{"formula": "wurtzite AlN", "sg": "P63mc", "case": "Hf on Al's site next to a vacancy of N, charge -1, spin 1/2, about C1 symmetry, nucleus: N with 4 Al at 1.87 to 1.96 Å, 3.53 Å from the atom with the most spin, mean of 2 alike", "xc": "r2SCAN on HSE06 geometries", "remark": "in a test radical the isotropic part was over 25% off the all-electron value", "¹⁴N isotropic hyperfine coupling constant [MHz]": 26.9, "axial part b of the ¹⁴N hyperfine interaction (A∥ = a_iso + 2b) [MHz]": 2.67}